DFT results

Task: estimate the HSE06 result for rhombohedral Sc₆IrO₁₂ (space group #148).
Answer: theoretical band-gap energy 2.11 eV

Q: What does r²SCAN give for tetragonal MgPd₅Sb (space group #123)?
A: The ⟨ε2^inter⟩ (800–2500 nm) is 31.

Q: What does r²SCAN+U give for triclinic Fe₂₃O₂₅ (space group #2)?
A: The valence-band effective DOS at 300 K is 7.8e+20 cm^-3, the separation of the two highest valence bands in the VBM spin channel is 0.08 eV and the magnitude of the VBM offset between spin channels is 0.09 eV.

Q: What does r²SCAN give for cubic Sc₃NiAl₂C (space group #227)?
A: The mean Bader basin volume V_Bader of Sc is 11.2 Å³, the mean Bader basin volume V_Bader of Ni is 24.5 Å³, the mean Bader basin volume V_Bader of Al is 16.4 Å³ and the mean Bader basin volume V_Bader of C is 19.4 Å³.

Q: What does r²SCAN give for orthorhombic Er₂NiSn₆ (space group #65)?
A: The mean Bader basin volume V_Bader of Er is 17.6 Å³, the mean Bader basin volume V_Bader of Ni is 15.0 Å³ and the mean Bader basin volume V_Bader of Sn is 27.2 Å³.

Q: What does r²SCAN give for hexagonal CaMgIn (space group #189)?
A: The formation energy is -0.42 eV atom⁻¹.

Task: estimate the r²SCAN result for tetragonal Sr₂PdZn₃Ge₄ (space group #115).
Answer: width of the hyperbolic frequency range 0.00 eV and ⟨ε2^inter⟩ (800–2500 nm) 35

Task: estimate the HSE06 result for BaNb3O7N (space group Cm).
Answer: theoretical band-gap energy 2.71 eV